Calculations on a Rh atom occupying a Sr lattice site in distrontium copper trioxide (No. 71) (1 out of 10) with MACE-MPA-0 (machine-learned potential) (remark: doubtful: the cells may differ in a second way, such as a distortion that only some of them made, so their differences needn't come from the stated change) yield a substitution energy of 5.98 eV. Calculations on an Ag atom occupying a Li lattice site in LiPd<sub>2</sub> (No. 227) (1 out of 8) with AM05 (remark: doubtful: it includes the strain energy of another functional's geometry) yield a substitution energy of 0.80 eV. Calculations on Sb substituting for As in Sr2Ru2As2N (C2/m) (1 in 8) with PBEsol yield a substitution energy of 0.66 eV. With TM, we obtain for a Sb atom occupying a Te lattice site (10-fold site) in La<sub>2</sub>STe<sub>2</sub> (No. 36) (1 out of 12) (remark: doubtful: it includes the strain energy of another functional's geometry) a substitution energy of 2.00 eV. With LDA, we obtain for a Ga atom occupying an In lattice site (site 3 of 6) in In<sub>6</sub>AsSb<sub>5</sub> (No. 1) (1 out of 18) (remark: doubtful: it includes the strain energy of another functional's geometry) a substitution energy of -0.09 eV. Calculations on an Al atom occupying a Mg lattice site in MgZrCo<sub>4</sub> (No. 216) (1 out of 4) with r²SCAN+rVV10 (remark: doubtful: it includes the strain energy of another functional's geometry) yield a substitution energy of -0.79 eV. With PBEsol, we obtain for Si substituting for C (site 4 of 7) in Hf4Zr3C7 (Cm) (1 in 21) (remark: doubtful: the cell isn't fully relaxed) a substitution energy of 2.44 eV. With r2SCAN, we obtain for an In atom occupying a Cu lattice site in CuTi<sub>2</sub>Te<sub>4</sub> (No. 141) (1 out of 4) a substitution energy of -0.05 eV. With PBEsol, we obtain for Al substituting for In in Hf3InN2 (P63/mmc) (1 in 6) a substitution energy of -0.14 eV. Calculations on a Si atom occupying a Ge lattice site in LaIr<sub>2</sub>GeP (No. 67) (1 out of 6) with N12 (remark: doubtful: it includes the strain energy of another functional's geometry) yield a substitution energy of -0.60 eV. Calculations on an As atom occupying a Ge lattice site (4-fold site) in Ti<sub>2</sub>IrGe<sub>2</sub> (No. 12) (1 out of 12) with PBEsol yield a substitution energy of 0.15 eV. Calculations on a Pb atom occupying a Na lattice site in CsRbNa<sub>2</sub>Se<sub>2</sub> (No. 99) (1 out of 8) with r2SCAN yield a substitution energy of 2.63 eV. Calculations on a Hg atom occupying an In lattice site (site 4 of 4) in Ca<sub>2</sub>LaIn<sub>9</sub> (No. 123) (1 out of 18) with PET-OMAD-S (machine-learned potential) yield a substitution energy of -0.04 eV. Calculations on a Cd atom occupying a Ga lattice site (next to 2 As, 1 P and 1 Sb) in Ga<sub>6</sub>PAs<sub>3</sub>Sb<sub>2</sub> (No. 5) (1 out of 24) with PBEsol (remark: doubtful) yield a substitution energy of 0.79 eV. With PBEsol, we obtain for an Au atom occupying an Al lattice site in A15 triniobium aluminide (1 out of 8) a substitution energy of -0.09 eV. With PET-OMat-S (machine-learned potential), we obtain for a Br atom occupying a Se lattice site (site 1 of 2) in MgGaAlSe<sub>2</sub>Te<sub>2</sub> (No. 1) (1 out of 10) a substitution energy of 0.31 eV. Calculations on a Ga atom occupying a Sn lattice site in SnGe<sub>2</sub>Si<sub>5</sub> (No. 38) (1 out of 4) with LDA (remark: doubtful: it includes the strain energy of another functional's geometry) yield a substitution energy of -0.12 eV. Calculations on a C atom occupying a Ge lattice site (next to 2 Si and 2 Sn) in Sn<sub>3</sub>Ge<sub>2</sub>Si<sub>7</sub> (No. 6) (1 out of 4) with r2SCAN yield a substitution energy of 1.64 eV. Calculations on a Ga atom occupying an Al lattice site in CaCu<sub>2</sub>AlS<sub>4</sub> (No. 121) (1 out of 4) with r²SCAN+D3(BJ)-ATM yield a substitution energy of 1.03 eV. With LDA, we obtain for a Pb atom occupying a Cu lattice site in Cu<sub>2</sub>SnTe<sub>3</sub> (No. 44) (1 out of 10) (remark: doubtful: it includes the strain energy of another functional's geometry) a substitution energy of 0.86 eV. Calculations on a N atom occupying an O lattice site (next to 4 Lu) in Lu<sub>2</sub>Ir<sub>2</sub>O<sub>7</sub> pyrochlore (1 out of 28) with HSE06 yield a substitution energy of 5.28 eV. With PET-MAD-S 1.6 (machine-learned potential), we obtain for a Sr atom occupying a La lattice site in La<sub>2</sub>ScPd<sub>4</sub>Sb<sub>3</sub> (No. 21) (1 out of 6) a substitution energy of 0.55 eV. With r²SCAN+SOC, we obtain for Hf substituting for Zr in Zr4CoAg (P4/mcc) (1 in 16) a substitution energy of 0.00 eV. Calculations on an Au atom occupying a Ru lattice site in marcasite-type ruthenium dinitride (1 out of 8) with optPBE-vdW yield a substitution energy of 2.37 eV. Calculations on an As atom occupying a Ge lattice site (site 3 of 3) in Sn<sub>3</sub>Ge<sub>3</sub>Si<sub>8</sub> (No. 160) (1 out of 9) with PET-OMAD-S (machine-learned potential) yield a substitution energy of 0.47 eV. Calculations on Mo substituting for Cu in 3R β-CuCNS (R3m) (1 in 8) with PET-OMat-S (machine-learned potential) yield a substitution energy of 2.75 eV. Calculations on As substituting for S (site 2 of 3) in Pt4S3Se4Te (P1) (1 in 6) with optB88-vdW (remark: doubtful: it includes the strain energy of another functional's geometry) yield a substitution energy of 0.50 eV. Calculations on a Cl atom occupying a Se lattice site (site 4 of 10) in Nb<sub>3</sub>Se<sub>5</sub> (No. 1) (1 out of 30) with r²SCAN+D3(BJ) (remark: doubtful: it includes the strain energy of another functional's geometry) yield a substitution energy of 0.34 eV. Calculations on a La atom occupying an Y lattice site in Y<sub>6</sub>MoO<sub>12</sub> (No. 148) (1 out of 12) with r²SCAN+D3(BJ) yield a substitution energy of 0.68 eV. Calculations on a Bi atom occupying an As lattice site in Rh<sub>2</sub>Ni<sub>2</sub>AsP (No. 99) (1 out of 4) with r2SCAN yield a substitution energy of 2.24 eV. With r2SCAN, we obtain for an Al atom occupying a Ge lattice site in InGeO<sub>3</sub> (No. 162) (1 out of 6) a substitution energy of -1.45 eV. With r²SCAN+rVV10, we obtain for Mn substituting for Ge in beta-Ge3N4 (P63/m) (1 in 18) a substitution energy of 1.00 eV.